First-principles data

monoclinic NbMnSi$_{2}$ in No. 4, +1.6% uniaxial strain along [010] / DFT (r2SCAN) / D(E) averaged from about 0.2 eV below to about 0.2 eV above E$_{F}$ 0.445 states/eV per atom / spin polarization near E$_{F}$ 11.51 % / highest spin moment of any atom 2.494 μB
rhombohedral Al$_{2}$BiScO$_{6}$ in No. 146 / hybrid DFT (HSE06) / calculated minimum direct band gap 3.937 eV